- MnTiHfC in I4mm, double counting: fixed, bands: pbesol, kelvin: 600: PBEsol+DMFT at 600 K with a fixed double counting, paramagnetic paramagnet's gap by DMFT 0.0 eV, mass enhancement by DMFT 1.86, electronic heat capacity coefficient γ by DMFT, per formula unit 19.6 mJ/(mol K²), paramagnet's largest lasting local moment along one axis by DMFT 1.04 μB, largest instantaneous local moment along one axis by DMFT 2.25 μB